single adatom of Ni at a step of type A (square microfacet) on Ag(111)
functional: transition-state theory on PBEsol with r²SCAN+rVV10's prefactor
remark: the same calculation in r2SCAN+rVV10 missed its lab check on barriers; functionals disagree on its spin; only a scale, as the barrier is under 3 kT
rate per path of hopping on the terrace (100 °C): 1.6e+11 s⁻¹
rate per path of hopping on the terrace (250 °C): 3.3e+11 s⁻¹
rate per path of hopping on the terrace (400 °C): 4.9e+11 s⁻¹

single gold adatom at the B-type step edge, with its triangular microfacet, on hafnium (0001)
functional: transition-state theory on r²SCAN+rVV10 with PBEsol's prefactor
remark: this method missed its lab check on barriers; the slab's magnetism may be an artefact
rate per path of hopping on the terrace (25 °C): 1.4e+08 s⁻¹
rate per path of hopping on the terrace (100 °C): 9e+08 s⁻¹
rate per path of hopping on the terrace (250 °C): 7.3e+09 s⁻¹
rate per path of hopping on the terrace (400 °C): 2.3e+10 s⁻¹

single adatom of Zr at a step of type A (square microfacet) on Al(111)
functional: transition-state theory on RPBE with r²SCAN+rVV10's prefactor
remark: the same calculation in r2SCAN+rVV10 missed its lab check on barriers; the adatom is metastable, as it's lower once it enters or rearranges the surface
rate per path of hopping on the terrace (25 °C): 5.8e+10 s⁻¹

a single Ni adatom at a close-packed step of V(110)
functional: transition-state theory on PBEsol
remark: the same calculation in r2SCAN+rVV10 missed its lab check on barriers; the adatom is metastable, as it's lower once it enters or rearranges the surface
rate per path of hopping on the terrace (25 °C): 7.3e+06 s⁻¹
rate per path of hopping on the terrace (100 °C): 9.2e+07 s⁻¹
rate per path of hopping on the terrace (250 °C): 1.6e+09 s⁻¹
rate per path of hopping on the terrace (400 °C): 8e+09 s⁻¹

single adatom of In at a step of type A (square microfacet) on Cu(111)
functional: transition-state theory on PBEsol with r²SCAN+rVV10's prefactor
remark: the same calculation in r2SCAN+rVV10 missed its lab check on barriers; only a scale, as the barrier is under 3 kT
rate per path of hopping on the terrace (25 °C): 2.5e+11 s⁻¹
rate per path of hopping on the terrace (100 °C): 3.2e+11 s⁻¹
rate per path of hopping on the terrace (250 °C): 4.3e+11 s⁻¹
rate per path of hopping on the terrace (400 °C): 5e+11 s⁻¹

a single Rh adatom at a B step (with a triangular microfacet) of Pd(111)
functional: transition-state theory on PBEsol
remark: the same calculation in r2SCAN+rVV10 missed its lab check on barriers; the adatom is metastable, as it's lower once it enters or rearranges the surface; only a scale, as the barrier is under 3 kT
rate per path of hopping on the terrace (100 °C): 1.2e+11 s⁻¹
rate per path of hopping on the terrace (250 °C): 2.8e+11 s⁻¹
rate per path of hopping on the terrace (400 °C): 4.4e+11 s⁻¹